DFT results

1. Si(110), with one H on each top Si atom, etch step (*Si)(*SiH)2Si• + SF6(g) → (*Si)(*SiH)2SiF + SF5(g) (the dangling bond taking F from SF6), 1.25 nm² cell: r²SCAN+rVV10 Si-F distance at the transition state (a bond that the reaction forms) 2.35 Å, scissile F–S bond length in the transition structure 1.76 angstrom, lower-bound value of the transition structure's imaginary frequency 456 cm-1
2. (0001)-oriented β-Si3N4 capped with F and NH at respective areal densities of 6.0 and 6.0 per nm², etch step (*N)2SiF2 + COF2(g) → (*N)SiF3 + *N(COF) (COF2 breaking the Si-N back bond; once the site has reacted with 1 HF; the site also has a dative bond to *NH2), 1.50 nm² supercell: r²SCAN+rVV10 Si-F distance at the transition state (a bond that the reaction forms) 2.12 Å, N-C distance at the transition state (a bond that the reaction forms) 1.77 Å, scissile F–C bond length in the transition structure 1.55 angstrom, scissile Si–N bond length in the transition structure 1.99 angstrom, lower-bound value of the transition structure's imaginary frequency 282 cm-1
3. Ge(111), with one H on each top Ge atom, etch step (*Ge)SiBr3 + HF(g) + H2O(g) → *GeH + H2O(g) + SiBr3F(g) (HF breaking the last Si-Ge back bond, with H2O as the proton's relay), 1.25 nm² cell: r²SCAN+rVV10 (remark: the saddle covers only a later part of the step) Si-F distance at the transition state (a bond that the reaction forms) 1.62 Å, O-H distance at the transition state (a bond that the reaction forms) 1.02 Å, Ge-H distance at the transition state (a bond that the reaction forms) 2.23 Å, scissile F–H bond length in the transition structure 2.65 angstrom, scissile O–H bond length in the transition structure 1.04 angstrom, scissile Si–Ge bond length in the transition structure 3.17 angstrom
4. single-silanol-terminated (101) surface of α-cristobalite SiO2 with a hydroxyl density of 4.9 nm⁻², etch step (*CH2)2(*O)SiF + HF(g) + H2O(g) → (*CH2)2SiF2 + *OH + H2O(g) (HF breaking the Si-O back bond, with H2O as the proton's relay; CH2 in place of two of the site's O neighbours), 1.63 nm² supercell: r²SCAN+rVV10 (remark: the saddle covers only a later part of the step) Si-F distance at the transition state (a bond that the reaction forms) 1.71 Å, transition-state O-H distance, shorter of the two bonds made 0.98 angstrom, O-H bond length at the saddle point, longer of two new bonds 1.24 angstrom, scissile F–H bond length in the transition structure 1.76 angstrom, scissile O–H bond length in the transition structure 1.24 angstrom, scissile Si–O bond length in the transition structure 1.89 angstrom